First-principles data

amorphous In-Ga-Zn oxide (In:Ga:Zn = 1:3:6), 42 Zn atoms, defect-free, quenched sample 5 by r2SCAN with semicore states (remark: such values missed their lab check; a learned potential made the glass) → mean abs(C_Q) of Zn-67 over all sites 21.2 MHz, average absolute nuclear quadrupole coupling constant (C_Q) of ⁶⁷Zn for the 32 sites with 4-fold oxygen coordination 20.9 MHz, average absolute nuclear quadrupole coupling constant (C_Q) of ⁶⁷Zn for the 9 sites with 5-fold oxygen coordination 17.7 MHz
amorphous In-Ga-Zn oxide (In:Ga:Zn = 10:1:1), 6 Zn atoms, defect-free, quenched sample 7 by LAK on r2SCAN geometries (remark: such values missed their lab check; a learned potential made the glass) → mean abs(C_Q) of Zn-67 over all sites 27.9 MHz